Q: What does r²SCAN give for ThP2O7 [P1]?
A: The E_form is -2.97 eV per atom.

Q: What does HSE give for orthorhombic cobalt orthophosphate (Co3(PO4)2) [Cmce, #64]?
A: The E_form is -2.00 eV per atom.

Q: What does HSE06+D3 give for Lu2MgAl4Te4S6 [P-3m1]?
A: The E_form is -1.28 eV per atom.

Task: estimate the r²SCAN+rVV10 result for tetragonal BeIn2S4 [I-4, #82].
Answer: E_form -0.86 eV per atom

Q: What does r²SCAN+rVV10 give for monoclinic Bi2Rh3 [C2/m, #12] (spin-paired calculation)?
A: The E_form is 0.32 eV per atom.

Q: What does r²SCAN give for tetragonal AlAs4CuSn2 [I-42m, #121]?
A: The E_form is -0.23 eV per atom.

Q: What does r²SCAN give for cubic Cu3Mg [Pm-3m, #221]?
A: The E_form is -0.02 eV per atom.

Q: What does r²SCAN+rVV10 give for tetragonal AgF4Na [I4/mcm, #140]?
A: The E_form is -1.93 eV per atom.